Simulation summary

optPBE-vdW run on NiAuSnBi in P3m1 finished: density of states within about 0.2 eV of the Fermi energy = 0.477 states/eV per atom, avg. Fermi velocity vF = 7.436 10⁵ m/s
SevenNet-0+D3(BJ) (machine-learned potential) run on BaSrAl4O8 in Imm2, neutral O vacancy defect (Vac_{O}) (site 3 of 3), 28-atom simulation cell, with respect to the elemental phases finished: formation enthalpy = 6.94 eV